Calculated properties

TaN in P-6m2, S trapped at a vacancy of N, S next to 6 Ta and 8 N by r2SCAN meta-GGA -> shortest sulfur-tantalum distance 2.33 Å, shortest sulfur-nitrogen distance 2.92 Å, off-center displacement of S from the vacancy at the nearest ideal N site 0.00 Å